First-principles data

[r2SCAN] Mn2CuIn3 (P4/mmm): V/N = 18 Å³ per atom
[r2SCAN] CoSnNi6 (P4/mmm): DOS within ~0.4 eV of EF = 0.917 states/eV per atom, degree of spin polarisation around EF = -57.22 %, highest spin moment of any atom = 2.123 μB